Computed values

At the DD-PBE0 on HSE06 geometries level, Pt on Hf's site in HfZrO4 (space group Pc) (polar orthorhombic phase, Hf and Zr in alternate (001) planes, charge -3, spin 1/2, about C1 symmetry, nucleus: Hf with 7 O at 1.99 to 2.29 Å, 3.21 Å from the atom with the most spin) (remark: hardly checked against measurements for such a metal; this charge is never the stable one; the isotropic part lacks core polarization) shows an isotropic ¹⁷⁷Hf hyperfine coupling a of -3.98 MHz and an axial ¹⁷⁷Hf hyperfine coupling b (A∥ = a + 2b) of -0.26 MHz.

According to r²SCAN, niobium-site manganese in NbSi$_{2}$ (space group P6$_{2}$22) (remark: not checked against measurements) has a solution energy (against bulk Mn and bulk Nb) of 1.74 eV.

At the ωB97X-D3(BJ) level, gaseous AsMe2(tBu)⁺ (doublet, cation of: (tert-butyl)dimethylarsine) shows a zero-point energy of 5.362 eV.

According to r²SCAN with semicore states, a Ga atom (bonded to 5 O at 1.86 to 2.13 Å) in amorphous In-Ga oxide (In:Ga = 1:1) (defect-free, quenched sample 6) (remark: such values missed their lab check; a learned potential made the glass) has a quadrupole coupling C_Q of ⁷¹Ga of 13.6 MHz.

At the r²SCAN+rVV10 level, perovskite KNbO3 ((111) film at 0% biaxial strain, space group Cm, pseudocubic axes a ≤ b ≤ c) (remark: not checked against measurements; functionals give different space groups) shows a lattice constant a of 3.998 Å, a lattice constant b of 4.011 Å, a lattice constant c of 4.011 Å, a volume per formula unit of 64.31 Å³, a mean bond angle at the anions that join octahedra of 171.6 degrees and a largest deviation of a cell angle from 90° of 0.1 degrees.

At the r²SCAN+rVV10 on rev-vdW-DF2 geometries level, an ordered monolayer of the thiol C10H5F17S (R-SH → RS* + H*, R = 1H,1H,2H,2H-perfluorodecyl, H* on a surface anion) on bare tetragonal SrTiO3(001), TiO2-ended (1.65 molecules per nm², 1 per cell) (remark: this kind of calculation missed its lab check; such changes were mostly too negative) shows a change in work function on coating (the step in the vacuum level, with no band bending) of 0.31 eV.

According to HSE, C on Al's site next to Ga on Al's site in alpha-Al2O3 (space group R-3c) (charge +3, spin 1, about C1 symmetry) has a net spin on all the Al atoms of -0.04 electrons, a net spin on all the C atoms of 0.00 electrons, a net spin on all the Ga atoms of 0.00 electrons and a net spin on all the O atoms of 2.04 electrons.

According to r²SCAN, vacancy-mediated osmium diffusion in HfC (space group Fm$\bar{3}$m) (on Hf's site, paired with a vacancy of Hf) (remark: not checked against measurements) has a solute-vacancy binding energy (positive if they attract) of 1.18 eV.

At the r²SCAN on HSE06 geometries level, the complex formed by hafnium-site silicon and an oxygen-site vacancy in HfO$_{2}$ (space group Pca2$_{1}$) (charge -3, spin 1/2, on the O site with 3 Hf at a mean 2.10 Å, about C1 symmetry, nucleus: O with 1 Si at 1.79 Å and 2 Hf at 2.08 to 2.11 Å, 1.79 Å from the atom with the most spin) (remark: the electron may be partly the host's own) shows a quadrupole coupling eQVzz/h of ¹⁷O of -3.16 MHz and a net spin on the atom (in its Voronoi cell) of 0.026 electrons.

According to r²SCAN, Ge at the Σ13 (510)[001] symmetric tilt grain boundary in bcc Mo (one solute atom per 0.76 nm²) (remark: not checked against measurements) has a free-surface segregation energy from a substitutional site in bulk Mo (negative if bound) (solute at its most stable site on either fracture surface) of -2.38 eV.

According to RPBE on r²SCAN geometries, one impact of a neutral 5 eV F atom on bare Si(100)-p(2×2) surface with asymmetric dimers (incident along the normal, on a line that passes 1.79 Å from Si at the top and 0.84 Å from Si 1.4 Å below the top, slab at 0 K) (remark: not checked against measurements; one trajectory, not a mean; too near zero to tell its sign) has a lasting energy change (of the relaxed slab holding the F and whatever left it, at rest, over the untouched slab and the free projectile) of -0.20 eV.

According to G0W0@ωB97X-D3(BJ)//ωB97X-D3(BJ), gaseous ZrBr2 (name: zirconium dibromide) (remark: not checked against measurements) has a binding energy of occupied level 1 (counted from the highest, with levels of like energy grouped) of 7.6 eV, a binding energy of occupied level 2 (counted from the highest, with levels of like energy grouped) of 8.0 eV, a binding energy of occupied level 3 (counted from the highest, with levels of like energy grouped) of 11.0 eV, a binding energy of occupied level 4 (counted from the highest, with levels of like energy grouped) of 11.2 eV, a binding energy of occupied level 5 (counted from the highest, with levels of like energy grouped) of 11.4 eV and a binding energy of occupied level 6 (counted from the highest, with levels of like energy grouped) of 12.5 eV.

At the r²SCAN level, magnesium and hafnium co-doped AlN, hexagonal BN-like polymorph with planarity enforced, 8.33% and 8.33% of cation sites respectively (clamped to the wurtzite phase's (0001) plane at -2% biaxial strain, one quasi-random Al40Mg4Hf4N48 cell) (remark: not checked against measurements) shows an energy relative to the wurtzite film of 478.7 meV per formula unit.

According to BEEF-vdW on rev-vdW-DF2 geometries, an ordered monolayer of the carboxylic acid C9H18O2 (R-COOH → RCOO* + ½ H2, R = octyl) on bare (001) facet of the β polymorph of Mo$_{2}$N (3.69 molecules per nm², 2 per cell) (remark: this kind of calculation missed its lab check; r2SCAN+rVV10's magnetism here may be an artefact; such changes were mostly too negative) has a change in work function on coating of -0.72 eV.

According to r²SCAN, an Ga atom inserted into amorphous Ta$_{40}$W$_{35}$Si$_{25}$ (relaxed from the largest voids, mean over sites) (remark: this method missed its lab check; a learned potential made the glass; other atoms move most in some hops; some hops don't start from their lowest state; an estimate, as the glass settled further at some sites; the glass settled further at some sites; single hops understate the barrier to diffusion) has a solution energy at the easiest hop's saddle (against bulk Ga) of 1.89 eV.

At the TASK on r²SCAN+rVV10 geometries level, a short-circuited Ir(111)/Hf$_{0.5}$Zr$_{0.5}$O$_{2}$(111)/Ir(111) capacitor with the film in the ferroelectric Pca2_1 phase (6 cation planes thick, ordered alloy, fcc Ir strained to fit the film, abrupt single-domain model, polarization counted from cubic fluorite, with 1/2 O added and 1/2 H added for each outermost cation at its top interface, polarized toward the top interface) (remark: the same calculation in HSE06 missed its lab check) shows an electron barrier (interface that the polarization points away from) of 2.69 eV, an electron barrier (interface that the polarization points toward) of 3.45 eV, a hole barrier (interface that the polarization points away from) of 2.64 eV and a hole barrier (interface that the polarization points toward) of 1.88 eV.

According to harmonic transition-state theory on optB88-vdW//rev-vdW-DF2, the reaction SiH2I2* → SiH2I* + I* on Mo/Si-terminated tetragonal MoSi2(110) (remark: the same calculation in rev-vdW-DF2 missed its lab check on barriers; it probably has a faster way to split; further bonds break past the saddle) has a log10 of the forward rate constant in s⁻¹ (200 °C) of 10.7, a log10 of the forward rate constant in s⁻¹ (300 °C) of 11.0, a log10 of the forward rate constant in s⁻¹ (400 °C) of 11.2, a log10 of the backward rate constant in s⁻¹ (300 °C, per site at unit coverages) of 9.7 and a log10 of the reaction probability per collision from the gas (300 °C) of 0.0.

At the r²SCAN with semicore states level, an In atom (bonded to 5 O at 2.10 to 2.31 Å) in amorphous In-Ga-Zn oxide (In:Ga:Zn = 3:2:1) (defect-free, quenched sample 5) (remark: such values missed their lab check, which had only other elements; a learned potential made the glass) shows a quadrupole coupling C_Q of ¹¹⁵In of -188 MHz.

At the HSE06 ΔSCF on r²SCAN geometries level, a Ga atom (neighbours O at 1.89, 1.93, 1.96 and 2.01 Å; H at 1.66 Å; nearest metal Ga at 2.68 Å; 1.66 Å from the defect) at interstitial H (charge -1; as H on metal; nearest metals Ga at 1.7 Å, Ga at 1.9 Å, Ga at 2.8 Å, Ga at 3.2 Å and Ga at 3.3 Å) in amorphous Ga$_{2}$O$_{3}$ (a-Ga$_{2}$O$_{3}$) (remark: not checked against measurements; a learned potential made the glass; usually not the lowest form at this charge; without the cell's charged background, about 0.2 eV higher per unit of positive charge) shows a core-level Ga 2p binding-energy shift (relative to its element's mean in the defect-free film) of -0.49 eV.

According to rev-vdW-DF2, the reaction SiH3Cl* → SiH3* + Cl* on Si-terminated PtSi(011) (axes b < a < c) precovered with 17.7 Pt per nm² (1.58 nm² cell) (remark: not checked against measurements; an adsorbed state may be short-lived; it may split as it lands; a bond is so stretched that an adsorbate may be little more than its pieces) has a reaction energy (each species adsorbed separately) of -1.21 eV.

At the binary-encounter-Bethe (BEB) theory on Hartree-Fock orbitals with an ωB97M-V threshold level, gaseous SeH(NEt2) (name: (diethylamido)hydridoselenium) (remark: not checked against measurements) shows an electron energy at the peak of the ionization cross section of 71 eV.

At the r²SCAN+rVV10 level, HfS$_{2}$ (space group P$\bar{3}$m1) (1T polytype, in tension along [0001], other stresses relaxed) shows a transverse strain (perpendicular to the load and to [2-1-10], at 12.5% tensile strain) of -0.1 % and a transverse strain (perpendicular to the load and to [2-1-10], at 15% tensile strain) of -0.1 %.

According to PBEsol (partly with r²SCAN force constants) + T-matrix and Boltzmann transport, an oxygen interstitial in hexagonal InN (charge +1, 1 unpaired electron, no free-carrier scattering, 1e20 defects/cm³, averaged over directions) (remark: the same calculation in r2SCAN missed its lab check on dopants that give free carriers; the defect's scattering is probably a little low; leaves out scattering by the defect's spin or reorientation; from a small supercell, whose images affect the defect strongly; the host's gap nearly or wholly closes in this functional; rough, as an atom is too loosely held to be harmonic) has a lattice thermal conductivity at 200 K of 67.3 W/(m K), a lattice thermal conductivity at 400 K of 39.1 W/(m K) and a lattice thermal conductivity at 600 K of 27.9 W/(m K).

According to r²SCAN ΔSCF on r²SCAN+rVV10 geometries, an O atom (in OH; bonded to H, and to In of the surface) of the adsorbed product of the step H2O → OH* + H* (H2O dissociates at a bond to H) on bare InAs(110) (coverage 0.64 per nm²) (remark: its lab check passed, but had no case like this; the product may have lower forms) has a core-level O 1s binding energy (from the vacuum level of the adsorbate-free surface, calibrated to one measured line) of 534.47 eV.

At the r²SCAN with a full core hole level, an O atom (neighbours Ga at 1.83 Å (which has 4 O), Zn at 1.93 Å (4 O), In at 2.16 Å (5 O)) in amorphous In-Ga-Zn-O (In:Ga:Zn = 3:1:1) (defect-free, quenched sample 6, 1 eV broadening, energy scale calibrated to ZnO's measured peak) (remark: not checked against measurements; a learned potential made the glass) shows a peak cross-section of the O K-edge absorption (1st of 2 peaks) of 0.93 Mb and a peak cross-section of the O K-edge absorption (2nd of 2 peaks) of 0.94 Mb.

At the transition-state theory on PBEsol level, a lone Ir adatom at a square-microfaceted A step on Pd(111) (remark: the same calculation in r2SCAN+rVV10 missed its lab check on barriers; the adatom is metastable, as it's lower once it enters or rearranges the surface; functionals disagree on its spin) shows a rate per path of hopping along the step's foot (25 °C) of 0.012 s⁻¹, a rate per path of hopping along the step's foot (100 °C) of 9.4 s⁻¹, a rate per path of hopping along the step's foot (250 °C) of 19000 s⁻¹ and a rate per path of hopping along the step's foot (400 °C) of 1.3e+06 s⁻¹.

According to r²SCAN, germanium-site phosphorus in α-quartz GeO$_{2}$ (net spin 1 μB at charge 0 and 0 μB at charge -1) (remark: one charge is never the lowest (negative U); such barriers missed their lab check, and real ones can be far lower) has a classical capture barrier from the configuration-coordinate curves (electron capture at charge 0) of 0.01 eV, a Marcus capture barrier (electron capture at charge 0) of 0.01 eV and a Marcus capture barrier (hole capture at charge -1) of 1.03 eV.

At the RPBE level, Mn substituting for Ni at the Σ11 (113)[1-10] symmetric tilt grain boundary in fluorite NiSi2 (one solute atom per 0.72 nm²) (remark: not checked against measurements; the cut leaves faces that lie above the crystal's plain ones) shows a Rice-Wang change in the work of separation per solute atom (negative if embrittling) (solute at its most stable site on either fracture surface) of 0.73 eV.

According to r²SCAN+rVV10, the etch step *TiF2 + *F → TiF3(g) (the Ti is an adatom, and takes F from the terrace) on Ti(0001) with 7.6 F per nm² on its terrace (1.19 nm² cell) (remark: r2SCAN+rVV10's magnetism here may be an artefact; the open-shell product is less sure) has a zero-point correction to the reaction energy (to the separated products) of -0.04 eV.

At the r²SCAN level, tellurium-site platinum in α-TeO$_{2}$ (space group P4$_{1}$2$_{1}$2) (remark: this charge state isn't settled) shows a distance from the Pt atom to its nearest neighbour, O (charge +3) of 1.92 Å, a displacement of the Pt atom from the lattice site (charge +3) of 0.79 Å, a distance from the Pt atom to its nearest neighbour, O (charge +1) of 1.84 Å, a displacement of the Pt atom from the lattice site (charge +1) of 0.42 Å, a distance from the Pt atom to its nearest neighbour, O (charge 0) of 1.86 Å and a displacement of the Pt atom from the lattice site (charge 0) of 0.50 Å.

At the r²SCAN-D4/SMD//B3LYP-D4 level, H$_{3}$PO$_{4}$-mediated Si–O bond hydrolysis in Si(OH)$_{3}$–OSi(OH)$_{2}$F (SiO$_{2}$ cluster model) in water (3 further explicit waters, etchant at 1 mol/L, associative path) (remark: this method missed its lab check) shows a Gibbs energy barrier at 25 °C (largest rise from the reactants or any minimum reached first) of 59.7 kJ/mol and a log10 of the Eyring rate per bond in s⁻¹ (25 °C, 1 mol/L of etchant) of 2.3.

According to HSE, a V_O–H complex near the interface of Al$_{2}$O$_{3}$ with In-terminated InP(001) (0.1 Å into the amorphous Al2O3 from interface 1, the upper cation-terminated (001) face of InP against Al2O3) (remark: one site in one model; includes a wider rearrangement of the stack; a lower structure may be missing; the passivant doesn't stay bonded at the defect; a nearby site is lower; a lower state of another sort isn't counted; not checked against measurements) has a binding energy (positive if bound) relative to a free H atom (Fermi level at the VBM of InP) of 4.85 eV.